Task: estimate the DFT-r2SCAN result for the (10$\bar{1}$0) surface of V$_{3}$C (space group P6$_{3}$22, hexagonal).
Answer: surface energy σ 2.98 J/m²

Task: estimate the DFT-r2SCAN result for the (20$\bar{2}$1) surface of AgScO$_{2}$ (space group P6$_{3}$/mmc, hexagonal) (remark: may be polar).
Answer: surface energy σ 1.12 J/m²

Task: estimate the DFT-r2SCAN result for the (0001) surface of Mn6Co6Ga3Ge (space group R3m).
Answer: surface energy σ 1.96 J/m²

Q: What does DFT-r2SCAN give for the (100) surface of L12-ordered Fe$_{3}$Pt?
A: The surface energy σ is 2.33 J/m².

Q: What does DFT-r2SCAN give for the (211) surface of Ti$_{3}$Ga$_{3}$C (space group Fd$\bar{3}$m, cubic)?
A: The surface energy σ is 1.65 J/m².

Q: What does DFT-r2SCAN give for the (111) surface of MnFe$_{14}$Ga (space group Cmmm, orthorhombic)?
A: The surface energy σ is 2.32 J/m².

Q: What does DFT-r2SCAN give for the (121) surface of SrAu$_{3}$In$_{3}$ (space group Pmmn, orthorhombic)?
A: The surface energy σ is 0.68 J/m².

Task: estimate the r2SCAN+rVV10 result for the (010) surface of beta-Li$_{3}$PO$_{4}$ (space group Pmn2$_{1}$, orthorhombic).
Answer: surface energy σ 0.69 J/m²

Q: What does DFT-r2SCAN give for the (100) surface of rock-salt ThSe?
A: The surface energy σ is 0.75 J/m².

Q: What does DFT-r2SCAN give for the (110) surface of Na$_{2}$HfSi$_{2}$O$_{7}$ (space group P$\bar{1}$, triclinic)?
A: The surface energy σ is 1.09 J/m².

Task: estimate the DFT-r2SCAN result for the (102) surface of Y2TeO6 (space group P212121).
Answer: surface energy σ 1.25 J/m²

Q: What does r2SCAN+rVV10 give for the (11$\bar{2}$1) surface of Sc$_{7}$P$_{3}$ (space group P6$_{3}$mc, hexagonal)?
A: The surface energy σ is 1.57 J/m².

Task: estimate the DFT-r2SCAN result for the (20-21) surface of Co3N (space group P6322).
Answer: surface energy σ 1.83 J/m²

Q: What does DFT-r2SCAN give for the (110) surface of Y4PdCd (space group F-43m)?
A: The surface energy σ is 1.17 J/m².

Q: What does DFT-r2SCAN give for the (132) surface of Ga$_{5}$P$_{3}$Te$_{3}$ (space group Pmm2, orthorhombic)?
A: The surface energy σ is 0.57 J/m².

Task: estimate the DFT-r2SCAN result for the (101) surface of Fe$_{7}$PtN$_{2}$ (space group P4/mmm, tetragonal).
Answer: surface energy σ 2.01 J/m²

Q: What does DFT-r2SCAN give for the (30$\bar{1}$) surface of Mg$_{2}$Si$_{2}$As$_{3}$P (space group C2, monoclinic)?
A: The surface energy σ is 0.78 J/m².

Task: estimate the DFT-r2SCAN result for the (40-1) surface of Mg3Ir2P2 (space group C2/m).
Answer: surface energy σ 0.71 J/m²

Task: estimate the DFT-r2SCAN result for the (112) surface of PtZn$_{3}$ (space group I4/mmm, tetragonal).
Answer: surface energy σ 1.17 J/m²

Q: What does r2SCAN+rVV10 give for the (211) surface of AgCuZnGeTe4 (space group I-4)?
A: The surface energy σ is 0.47 J/m².

Task: estimate the DFT-r2SCAN result for the (11$\bar{2}$0) surface of Ta$_{5}$Ge$_{3}$B (space group P6$_{3}$/mcm, hexagonal).
Answer: surface energy σ 2.04 J/m²

Task: estimate the r2SCAN+rVV10 result for the (001) surface of orthorhombic GdTiO$_{3}$.
Answer: surface energy σ 1.61 J/m²

Task: estimate the DFT-r2SCAN result for the (0001) surface of Fe$_{2}$Co$_{3}$Si (space group P$\bar{3}$m1, trigonal).
Answer: surface energy σ 2.63 J/m²

Task: estimate the DFT-r2SCAN result for the (10-10) surface of Sc6FeSb2 (space group P-62m).
Answer: surface energy σ 1.06 J/m²